Formula  Space group  System  Method  Remark  Result
Pd$_5$Hg  P3m1, #156  -  PET-OMAD-S (machine-learned potential)  -  C$_{44}$ 35.91 GPa; ν (Hill average) 0.410; longitudinal wave speed c$_L$ in a polycrystal 4.067 km s⁻¹; polycrystalline shear wave velocity 1.591 km s⁻¹; θ$_D$ from the mean sound velocity 215.8 K
Ti$_5$TaAl$_2$C$_4$  P3m1, #156  ε$_{biax}$ = -1.2% in the (0001) plane  PET-OMat-S (machine-learned potential)  -  E$_{strain}$ 4.395 meV atom⁻¹; mean in-plane normal stress in the tension-positive convention -4.669 GPa
ordered Hf$_{0.5}$Zr$_{0.5}$O$_2$  P$\bar{4}$m2, #115  ε$_{biax}$ = -0.8% in the (001) plane  SevenNet-0+D3(BJ) (machine-learned potential)  -  E$_{strain}$ 2.371 meV atom⁻¹; mean in-plane normal stress in the tension-positive convention -4.225 GPa
LiNbMoO$_6$  R3, #146  -  DFT-PBE  doubtful  effective mass of electrons 1.61 m_e
MgLu$_2$S$_4$ thiospinel  -  -  PBE+D3(BJ)  -  calculated electronic band gap 1.7 eV
ordered LiCl$_{0.5}$I$_{0.5}$  Amm2, #38  -  DFT (LDA)  -  effective mass of electrons 0.40 m_e
Al$_3$PAs$_2$  P3m1, #156  ε$_{biax}$ = -2.4% in the (0001) plane  PBE+D3(BJ)  -  E$_{strain}$ 14.09 meV atom⁻¹; mean in-plane normal stress in the tension-positive convention -4.403 GPa
Ca$_2$ZrHfO$_6$  P4/mmm, #123  -  DFT-PBE  -  average volume per atom 14 Å3/atom
ordered PbSe$_{0.25}$S$_{0.75}$  P4/mmm, #123  -  DFT (r2SCAN)  doubtful: it includes the strain energy of another functional's geometry  formation energy per atom -0.7 eV per atom
In$_2$AlN$_3$  Immm, #71  -  DFT-PBEsol  -  shear modulus (VRH average) 119.2 GPa; Young's modulus (Voigt–Reuss–Hill average) 298.0 GPa
HfZrTiSe$_6$  P3m1, #156  -  DFT (r2SCAN)  doubtful  DOS near E$_F$ (about ±0.2 eV) 0.087 states/eV per atom
cubic Laves phase LuAl$_2$  -  -  DFT (r2SCAN)  without LO-TO splitting  top zone-centre optical mode 430 cm⁻¹
ordered InSe$_{0.5}$S$_{0.5}$  Pmn2$_1$, #31  -  DFT-PBE  -  calculated direct band gap 1.456 eV
ZrTiO4  Cmmm  +0.75% uniaxial strain along [010]  PET-OMAD-S (machine-learned potential)  -  average volume per atom 12 Å3/atom
Mg$_5$ZnO$_6$  C2/m, #12  ε$_{biax}$ = -1% in the (001) plane  DFT-PBE  -  average volume per atom 10 Å3/atom
SrCaNbTiO6  F-43m  -  DFT-PBE  doubtful  mean distance d$_{avg}$ of the 6 nearest atoms from the Nb site 1.997 Å
ordered Ta$_{0.5}$Nb$_{0.5}$N  P$\bar{6}$m2, #187  -  PET-OMat-S (machine-learned potential)  -  C$_{44}$ 192.1 GPa
WReS$_4$  P$\bar{3}$m1, #164  -  PBE+D3(BJ)  doubtful  DOS near E$_F$ (about ±0.4 eV) 0.447 states/eV per atom
Cu2MgSnS4  P-3m1  at 2 GPa  CHGNet 0.3.0 (machine-learned potential)  -  average volume per atom 22 Å3/atom
cubic perovskite CsMgF$_3$  -  -  DFT (LDA)  -  average volume per atom 14 Å3/atom
La$_2$Ag$_{17}$  R$\bar{3}$m, #166  -  PET-OMat-S (machine-learned potential)  -  shear modulus (VRH average) 19.62 GPa; Young's modulus (Voigt–Reuss–Hill average) 54.14 GPa; C$_{11}$ 104.7 GPa; C$_{12}$ 63.63 GPa; C$_{13}$ 54.53 GPa; C$_{33}$ 119.7 GPa
Pb$_4$Mg$_4$S$_7$Se  Cm, #8  ε$_{biax}$ = +1% in the (100) plane  DFT-PBEsol  -  effective mass of electrons 0.54 m_e
MnFe4Co3  Cmm2  -  DFT-PBE  -  average volume per atom 11 Å3/atom
InGa$_2$AlO$_6$  R3, #146  ε$_{biax}$ = -0.5% in the (0001) plane  MACE-MPA-0 (machine-learned potential)  -  average volume per atom 10 Å3/atom